Calculated properties

compound	space group	system	functional	result
As2CsKNi	Cmcm	temperature: 800	PET-MAD	mean CLTE, 300 K to 800 K (MD, universal potential) 29.7 ppm/°C; axial CTE anisotropy α_max − α_min (300–800 K, universal MLIP MD) 8.4 ppm/°C
CoIn7Ni14	Amm2	temperature: 800	PET-OMat, by classical dynamics	mean CLTE, 300 K to 800 K (MD, universal potential) 16.8 ppm/°C